DFT results

r²SCAN run on Al2 O6 Te1 in P-31m finished: Fröhlich coupling α of the electrons = 1.28, binding of the electrons' large polaron = 122.6 meV, mass of the electrons' large polaron = 0.457 mₑ, Fröhlich coupling α of the holes = 3.11, binding of the holes' large polaron = 311.2 meV, electronic permittivity behind the polarons = 3.74
r²SCAN run on HfTaCN in P63mc, (20-21) surface finished: surface energy = 2.63 J/m2